DFT results

Calculations on Sr2MgZnBi4 (I-4m2) with r²SCAN+rVV10 yield an average Sr Bader charge of 1.38 e, an average Mg Bader charge of 1.54 e, an average Zn Bader charge of 0.03 e and an average Bi Bader charge of -1.09 e. With DFT-r2SCAN, we obtain for cubic Na₆O(AsO₄)I (F4̄3m, cubic) an average Na Bader charge of 0.86 e, an average As Bader charge of 2.76 e, an average O Bader charge of -1.41 e and an average I Bader charge of -0.87 e. Calculations on Co3(AsO4)2·8H2O (C2/m) with r²SCAN+U+rVV10 yield an average Co Bader charge of 1.46 e, an average H Bader charge of 0.64 e, an average As Bader charge of 2.79 e and an average O Bader charge of -1.26 e. With DFT-r2SCAN, we obtain for orthorhombic YHfFe₁₀ (Pmmm, orthorhombic) an average Y Bader charge of 1.65 e, an average Hf Bader charge of 1.61 e and an average Fe Bader charge of -0.33 e.